Computed values

Within DFT-r2SCAN, TaVN2 in P-6 (+2% biaxial strain in the (0001) plane) is found to have a DOS near E_F (about ±0.4 eV) of 0.209 states/eV per atom.